Calculated properties

crystal & symmetry & lab value & theory & result \\
\hline
TlSbO$_{2}$ & #15 & - & r2SCAN+rVV10 & formation energy from the elements -1.21 eV atom⁻¹ \\
Li2CrO4 & Fd-3m & Li2CrO4 (phenacite structure, R-3): density = 2.426 g/cm³ & r2SCAN+U & mass density 3.18 g cm⁻³; energy above the lowest-energy combination of other phases 23 meV per atom \\
Be$_{4}$SiN$_{4}$ & #199 & - & r2SCAN & formation energy from the elements -1.27 eV atom⁻¹ \\
B32 lithium aluminide & - & - & PBE & total magnetic moment per atom 0.00 μB per atom \\
Tl$_{2}$CdTe$_{4}$ & #122 & - & HSE06 & calculated band-gap energy 0.22 eV \\
RbLi₂CuS₂ & I4/mmm, no. 139 & - & HSE06 & calculated smallest direct gap 4.17 eV \\
LiCuRuF6 & C2 & - & r2SCAN+rVV10 & V/N 10.8 Å³ per atom \\
Cu$_{2}$MnSnTe$_{4}$ & #121 & - & r2SCAN & formation energy from the elements -0.27 eV atom⁻¹ \\